DFT-r2SCAN predicts that Ga2O3 in C2/m (β-gallia-type structure, axes b < c < a, β = 104°, in shear on (100) along [011], other stresses relaxed) has a distance between the Ga-O neighbours that the load stretches most (at 17.5% shear strain) of 2.094 Å, a distance between the Ga-O neighbours that the load stretches most (at 21% shear strain) of 2.142 Å, a distance between the Ga-O neighbours that the load stretches most (at 21.9% shear strain) of 2.192 Å and a distance between the Ga-O neighbours that the load stretches most (at 22.3% shear strain) of 2.223 Å.